| formula | space group | system | theory | remark | result |
|---|---|---|---|---|---|
| CaCdHg6S8 | P-42m | - | MACE-MPA-0 (machine-learned potential) | - | E_form -0.41 eV per atom |
| Hf2S3O | P21 | +2.4% biaxial strain in the (001) plane, other dimensions held | PET-MAD-S 1.6 (machine-learned potential) | - | strain energy 15.15 meV per atom; average of the two in-plane principal stresses (tension taken as positive) 5.127 GPa |
| tetragonal LiNiSn4 | I4/mcm | - | PBE | - | computed lowest unoccupied minus highest occupied band energy on the Brillouin-zone sampling grid (can exceed the band gap, 0 if smaller than 0.1 eV) 0.00 eV |
| PbSi5N8 | Pm | - | LDA | doubtful: it includes the strain energy of another functional's geometry | E_form -0.96 eV per atom |
| hexagonal Ru2Ge | P63/mmc | external pressure of 4.5 GPa | r2SCAN | - | unit-cell edge length a 4.276 Å; length of lattice vector c 5.220 Å; crystallographic density Dx 11.04 g/cm^3; average nearest-neighbor distance ⟨dNN⟩ 2.516 Å |
| cubic Mo4AlS8 | F-43m | (001) biaxial strain, ε = +1.5% | r2SCAN | - | computed band gap 0.00 eV |
| rhombohedral CaAl2SnO6 | R32 | external pressure of 10 GPa | rigid-ion Morse (force field) | - | volume 9.6 Å³ per atom |
| tetragonal ordered Ba0.5Sr0.5HfO3 | P4/mmm | (001) biaxial strain, ε = -2% | GLLB-SC | - | computed minimum direct band gap 6.810 eV |